Calculated properties

MgBa2F6 (I4/mmm) | SevenNet-0 (machine-learned potential) | atomic volume 15.5 A^3/atom
C15 TaV2 (Fd-3m), Bi substituting for Ta, 25% Bi | r²SCAN | a-axis lattice constant 7.167 Å | ⟨d⟩ from the doped site to its 16 NNs 3.041 Å | volume change per atom 2.517 %
CsPSSe2(110) surface (Immm), 17.0 Å film | r2SCAN+SOC (remark: doubtful: it includes the strain energy of another functional's geometry) | E_surf 0.08 J m⁻²
RhBa2 (P-3m1), neutral carbon interstitial, 36-atom cell | WC | near-Fermi-level density of states (DOS, window half-width ≈ 0.4 eV) 0.553 states/eV per atom
U2PtC2 (I4/mmm), La substituting for U, 1 in 10 | LDA | near-Fermi-level density of states (DOS, window half-width ≈ 0.4 eV) 1.859 states/eV per atom | degree of spin polarisation around E_F 41.11 % | total spin moment per cell 8.439 μB | maximum spin magnetic moment on a single atom 0.791 μB
CaLi2I4(110) surface (C2/m), 4.3 Å film | LAK (remark: doubtful: it includes the strain energy of another functional's geometry) | E_surf 0.22 J m⁻²
NiMoAs (P-62m), germanium on the arsenic site (3-fold site), 1 in 9 | HSE06 | near-Fermi-level density of states (DOS, window half-width ≈ 0.4 eV) 0.483 states/eV per atom
Nb6Ta2AsP7 (Pm), neutral missing phosphorus atom (site 1 of 7), 32-atom cell, from the pure elements | r²SCAN | energy of formation 4.32 eV
NiPt3Ca2Si4 (P-4m2), neutral interstitial silicon, 30-atom cell, from the pure elements | SevenNet-l3i5 (machine-learned potential) | energy of formation 1.18 eV
PtIr3Y2Si4 (C222), tin on the silicon site (site 3 of 3), 1 in 12 | LDA | near-Fermi-level density of states (DOS, window half-width ≈ 0.4 eV) 0.472 states/eV per atom
Al5Cu4Co(010) surface (C2/m), 4.0 Å film | r²SCAN | average nearest-neighbour interatomic distance 2.441 Å | slab thickness d between the centres of the outermost atoms 2.236 Å | separation of the closest pair of atoms 2.399 Å
SiC (P3m1), tellurium on the silicon site (site 4 of 5), 1 in 20 | r²SCAN | a-axis lattice constant 3.106 Å | cell parameter along the c axis 12.72 Å | ⟨d⟩ from the doped site to its 4 NNs 2.132 Å | volume change per atom 2.851 %
IrCrTi2 (Fm-3m) | r²SCAN | E_form -0.59 eV atom⁻¹
Pt2TiS5Se (P3m1), iodine on the selenium site, 1 in 4 | r2SCAN+D3(BJ) | substitution energy E_sub 0.19 eV
Zr3Hf2Sb3 (P63/mcm), niobium on the hafnium site, 1 in 8 | HSE06 | near-Fermi-level density of states (DOS, window half-width ≈ 0.4 eV) 0.660 states/eV per atom
RbBr4 (P1), sodium on the rubidium site (9-fold site), 1 in 6 | PET-OMat-S (machine-learned potential) | substitution energy E_sub 0.80 eV
Nb5Si3 (Fmmm), titanium on the niobium site (11-fold site), 1 in 20 | r²SCAN | a-axis lattice constant 9.309 Å | b-axis length 9.302 Å | cell parameter along the c axis 11.88 Å | ⟨d⟩ from the doped site to its 11 NNs 2.886 Å | volume change per atom -0.197 %
TlIO4 (I41/a), (001) surface, 12.6 Å film | LDA (remark: doubtful: it includes the strain energy of another functional's geometry) | E_surf 0.35 J m⁻²
Sc3P2 (Pnma) | r²SCAN | a-axis lattice constant 6.944 Å | b-axis length 3.773 Å | cell parameter along the c axis 14.43 Å
SrCsBr3 (R3c) | PBEsol | E_form -2.15 eV atom⁻¹
ZnBaSe2 (P42/m), antimony on the zinc site, 1 in 8 | PBEsol | substitution energy E_sub 1.87 eV
TaGaOCl4 (C2), sheet, 2 layers | LDA | conduction band minimum below the vacuum level 5.33 eV
GaRhRuTa (I-4m2) | PBEsol | elastic stiffness constant C13 203.0 GPa | elastic stiffness constant C33 365.3 GPa | elastic stiffness constant C44 111.6 GPa | Poisson's ratio (Hill) 0.324 | longitudinal sound velocity v_l (polycrystalline) 5.450 km/s | transverse acoustic velocity v_T in polycrystalline form 2.784 km/s
Cd2BaRb2S4 (C2/m) | PBEsol (remark: doubtful) | hole conductivity effective mass (directional harmonic mean) 1.261 m₀